| Formula | Space group | System | Theory | Remark | Harmonic mean of the directional hole effective masses [m_0] |
|---|---|---|---|---|---|
| rock-salt CsF | Fm3̄m, #225 | - | GGA-PBEsol | - | 1.812 |
| GaBN₂ | P6̄m2, #187 | at a pressure of 4 GPa | HSE06+D3 | doubtful | 0.526 |
| C₆H₆N₂OS₂ | P2₁, #4 | - | AK13 | doubtful | 8.354 |
| Cu₂LaNaI₆ | R3̄, #148 | - | vdW-DF-C09 | doubtful: it relaxed to a cell whose proportions differ from the given one's by over 8% | 1.341 |